CoAgAl$_2$(1 1 0) slab (P4/mmm), 6.1-Å-thick slab
functional: DFT-PBE
surface formation energy: 1.4 J/m2

CoFe(1 0 0) slab (Cmmm), 7.0-Å-thick slab
functional: DFT (LDA)
remark: doubtful: it includes the strain energy of another functional's geometry
surface formation energy: 3.2 J/m2

dhcp cobalt(0001) slab, 14.1-Å-thick slab
functional: EAM (force field)
surface formation energy: 2.3 J/m2
observed: Co (Fm-3m): mean surface energy = 1.95 J/m² (solid at melting point)

CuTiGe(1 0 0) slab (Cmcm), 3.8-Å-thick slab
functional: PET-MAD-S 1.6 (machine-learned potential)
surface formation energy: 1.8 J/m2

Ba$_2$TiNbS$_6$(10$\bar{1}$0) slab (P$\bar{3}$m1), 5.8-Å-thick slab
functional: DFT (LDA)
surface formation energy: 0.4 J/m2

ordered MgS$_{0.5}$Se$_{0.5}$(1 1 0) slab (P4/mmm), 13.3-Å-thick slab
functional: SevenNet-l3i5 (machine-learned potential)
surface formation energy: 0.3 J/m2

NbSiC2 (P63mc), (10-10) surface, 8.3 Å film
functional: SevenNet-0 (machine-learned potential)
surface formation energy: 1.8 J/m2

PtPdSi(1 0 0) slab (I$\bar{4}$m2), 8.1-Å-thick slab
functional: DFT-PBEsol
surface formation energy: 1.5 J/m2

YSc3InN5 (Imm2), (010) surface, 9.2 Å film
functional: DFT-r2SCAN
remark: doubtful: it includes the strain energy of another functional's geometry
surface formation energy: 1.1 J/m2

Hf3Sb2S3 (P-62m), (10-10) surface, 18.7 Å film
functional: PET-MAD-S 1.6 (machine-learned potential)
surface formation energy: 1.3 J/m2

ruthenium dioxide(0 0 1) slab (P4$_2$/mnm), 7.8-Å-thick slab
functional: DFT-PBEsol
remark: doubtful: it includes the strain energy of another functional's geometry
surface formation energy: 2.0 J/m2

AuInTe2 (R3m), (11-20) surface, 9.1 Å film
functional: PET-OMat-S (machine-learned potential)
surface formation energy: 0.1 J/m2

Na$_2$LiRh$_3$O$_6$(0 1 0) slab (C2/m), 9.4-Å-thick slab
functional: revPBE
remark: doubtful: it includes the strain energy of another functional's geometry
surface formation energy: 1.5 J/m2

CoNiAl$_2$(0 0 1) slab (P2$_1$), 18.3-Å-thick slab
functional: DFT-PBEsol
surface formation energy: 2.7 J/m2

rutile-type zirconia(1 0 0) slab, 9.7-Å-thick slab
functional: MACE-MPA-0 (machine-learned potential)
surface formation energy: 1.0 J/m2
observed: ZrO2 (amorphous): mean surface energy = 0.7 J/m² (surface enthalpy, derived from calorimetric data)

InAlBAs₃(112̄0) surface (P3m1, no. 156), 5.9 Å thick film
functional: MACE-MPA-0 (machine-learned potential)
surface formation energy: 0.2 J/m2

Zr$_2$CN(1 1 0) slab (P4/mmm), 11.5-Å-thick slab
functional: r2SCAN+SOC
remark: doubtful: it includes the strain energy of another functional's geometry
surface formation energy: 1.6 J/m2

θ-alumina(1 0 0) slab (C2/m), 5.8-Å-thick slab
functional: rigid-ion Morse (force field)
surface formation energy: 1.7 J/m2
observed: Al2O3 (phase not stated): mean surface energy = 0.905 J/m² (face)

FePtNi$_2$(1 1 0) slab (Pmmm), 6.4-Å-thick slab
functional: PET-OMat-S (machine-learned potential)
surface formation energy: 1.8 J/m2

cadmium germanium nitride(11$\bar{2}$0) slab (P3m1), 8.2-Å-thick slab
functional: MACE-MPA-0 (machine-learned potential)
surface formation energy: 0.7 J/m2

LiBi$_2$(0 1 0) slab (Cmcm), 7.6-Å-thick slab
functional: DFT-PBEsol
surface formation energy: 0.5 J/m2

alpha-PbO2-type tin dioxide(0 0 1) slab (Pbcn), 5.3-Å-thick slab
functional: DFT-r2SCAN
surface formation energy: 1.6 J/m2

B2 nickel monoaluminide(1 1 0) slab, 18.2-Å-thick slab
functional: DFT-PBEsol
surface formation energy: 1.8 J/m2

CsCl-type IrGa(1 1 0) slab (Pm$\bar{3}$m), 4.3-Å-thick slab
functional: DFT-r2SCAN
remark: doubtful: it includes the strain energy of another functional's geometry
surface formation energy: 1.8 J/m2